Calculated properties

a (110) superlattice of perovskite BaTiO3 and BaZrO3, 3 and 1 cation planes in turn, stress-free, space group Pmm2, pseudocubic axes a ≤ b by LDA (remark: the same calculation in PBEsol on the r2SCAN+rVV10 structure missed its lab check) => high-frequency dielectric constant along a 5.94, high-frequency dielectric constant along b 5.94, cc component of the high-frequency dielectric tensor ε∞ 5.39
a (001) superlattice of perovskite BaTiO3 and BaSnO3, 1 and 1 cation planes in turn, stress-free, space group Amm2, pseudocubic axes a ≤ b by PBEsol on r²SCAN+rVV10 geometries (remark: this method missed its lab check) => high-frequency dielectric constant along a 5.08, high-frequency dielectric constant along b 5.08, cc component of the high-frequency dielectric tensor ε∞ 5.23
rutile TiO2 with 1 Gd for Ti and 1 F for O in 16 formula units, lowest arrangement found, stress-free, space group Cm, the ideal rutile cell's axes a ≤ b by PBEsol (remark: the same calculation in PBEsol on the r2SCAN+rVV10 structure missed its lab check; the rutile cell can't hold a distortion that may lower it) => high-frequency dielectric constant along a 6.60, high-frequency dielectric constant along b 6.67, cc component of the high-frequency dielectric tensor ε∞ 7.79
Ga/Sb co-substituted anatase TiO2 with 1 Ga and 1 Sb on the Ti sublattice per 16 f.u., most favorable arrangement found, cell and ions relaxed, space group Pm, axes referred to ideal anatase, a ≤ b by LDA (remark: the same calculation in PBEsol on the r2SCAN+rVV10 structure missed its lab check) => high-frequency dielectric constant along a 6.42, high-frequency dielectric constant along b 6.36, cc component of the high-frequency dielectric tensor ε∞ 5.95
perovskite (SrHfO3)_8 cell with Nd occupying 2 of the Sr positions and 1 more left vacant, configuration: lowest-energy found, stress: none, space group: Pm, axes: pseudocubic (a ≤ b ≤ c) by PBEsol (remark: the same calculation in PBEsol on the r2SCAN+rVV10 structure missed its lab check) => high-frequency dielectric constant along a 4.44, high-frequency dielectric constant along b 4.45, cc component of the high-frequency dielectric tensor ε∞ 4.52
a (101) superlattice of rutile TiO2 and SnO2, 3 and 1 cation planes in turn, stress-free, space group Pc, the ideal rutile cell's axes by PBEsol (remark: the same calculation in PBEsol on the r2SCAN+rVV10 structure missed its lab check; the rutile cell can't hold a distortion that may lower it) => high-frequency dielectric constant along a 6.03, high-frequency dielectric constant along b 6.10, cc component of the high-frequency dielectric tensor ε∞ 7.15